Computed values

At the r2SCAN with HSE06 band edges level, potassium substituting for indium in tetragonal InAlP2 in P-4m2 shows a ZPL for capture of a valence-band hole (initial charge state -2) of 1.27 eV, a relaxation energy E_rel (hole capture, initial charge -2) of 0.25 eV, a ⟨ħω⟩ (h⁺ capture, initial q = -2) of 23 meV, a HR factor S, lower limit (h⁺ capture, charge state -2) of 10.7, a classical activation energy for non-radiative capture of a hole by the defect with charge -2 of 1.04 eV and a full width at half maximum of the emission band at 300 K for hole capture at charge -2 of 0.28 eV.
According to DD-RSH-CAM, iridium substituting for lead in rhombohedral lead zirconate titanate 50/50 (Pb2ZrTiO6) in R3m (at the 3a Wyckoff position with 9 O nearest neighbours, average distance 2.77 Å) (remark: a lower state may be missing) has a zero-phonon energy for electron capture at a centre of charge 0 of 2.22 eV, a Franck–Condon relaxation energy on electron trapping by the 0 charge state of 0.97 eV, a mean phonon energy of the q → q − 1 electron-capture transition with q = 0 of 62 meV, a Huang–Rhys factor (lower bound) for electron capture in the 0 charge state of 15.5, a classical electron capture barrier for charge state 0 of 0.40 eV and a vertical emission energy for radiative electron capture by the 0 state of 1.25 eV.
At the hybrid DFT (HSE06) level, Co on Mg's site in MgZnO2 in Pmc21 (an ordered alloy) (remark: this method missed its lab check on levels) shows a zero-phonon energy for electron capture at a centre of charge +1 of 2.24 eV, a Franck–Condon relaxation energy on electron trapping by the +1 charge state of 1.00 eV, a mean phonon energy of the q → q − 1 electron-capture transition with q = +1 of 74 meV, a Huang–Rhys factor (lower bound) for electron capture in the +1 charge state of 13.5, a classical electron capture barrier for charge state +1 of 0.38 eV and a vertical emission energy for radiative electron capture by the +1 state of 1.23 eV.
At the DD-RSH-CAM level, the ruthenium interstitial in cubic scandium sesquioxide in Ia-3 (remark: a lower state may be missing; this method missed its lab check on levels) shows a ZPL for capture of a valence-band hole (initial charge state +1) of 4.88 eV, a relaxation energy E_rel (hole capture, initial charge +1) of 1.52 eV, a ⟨ħω⟩ (h⁺ capture, initial q = +1) of 68 meV, a HR factor S, lower limit (h⁺ capture, charge state +1) of 22.4, a classical activation energy for non-radiative capture of a hole by the defect with charge +1 of 1.86 eV and a luminescence peak if a centre of charge +1 captures a hole radiatively of 3.36 eV.
According to DD-RSH-CAM, a titanium substitutional in diamond-cubic germanium in Fd-3m (remark: an unsure finite-size correction; this method missed its lab check on levels) has a zero-phonon energy for electron capture at a centre of charge 0 of 0.44 eV, a Franck–Condon relaxation energy on electron trapping by the 0 charge state of 0.05 eV, a vertical emission energy for radiative electron capture by the 0 state of 0.38 eV and a luminescence band width at 300 K for capture of an electron by the defect with charge 0 of 0.12 eV.
According to DD-RSH-CAM, cadmium substituting for germanium in tetragonal germanium(IV) oxide has a zero-phonon energy for electron capture at a centre of charge -1 of 3.14 eV, a Franck–Condon relaxation energy on electron trapping by the -1 charge state of 0.80 eV, a mean phonon energy of the q → q − 1 electron-capture transition with q = -1 of 81 meV, a Huang–Rhys factor (lower bound) for electron capture in the -1 charge state of 9.9, a classical electron capture barrier for charge state -1 of 1.71 eV and a vertical emission energy for radiative electron capture by the -1 state of 2.34 eV.
According to r2SCAN with HSE06 band edges, Ir on Ti's site in tetragonal BaTiO3 in P4mm (remark: the perfect host is probably unstable at 0 K; a charge may not be stable) has a ZPL for capture of a valence-band hole (initial charge state 0) of 1.71 eV, a relaxation energy E_rel (hole capture, initial charge 0) of 0.79 eV, a ⟨ħω⟩ (h⁺ capture, initial q = 0) of 66 meV, a HR factor S, lower limit (h⁺ capture, charge state 0) of 11.9, a classical activation energy for non-radiative capture of a hole by the defect with charge 0 of 0.27 eV and a full width at half maximum of the emission band at 300 K for hole capture at charge 0 of 0.58 eV.
According to r2SCAN with HSE06 band edges, manganese substituting for gallium in monoclinic GaAl7N8 in Cm (alloy with an ordered atomic arrangement) (remark: this method missed its lab check on levels) has a ZPL for capture of a valence-band hole (initial charge state -1) of 2.63 eV, a relaxation energy E_rel (hole capture, initial charge -1) of 0.70 eV, a ⟨ħω⟩ (h⁺ capture, initial q = -1) of 75 meV, a HR factor S, lower limit (h⁺ capture, charge state -1) of 9.4, a classical activation energy for non-radiative capture of a hole by the defect with charge -1 of 1.33 eV and a full width at half maximum of the emission band at 300 K for hole capture at charge -1 of 0.57 eV.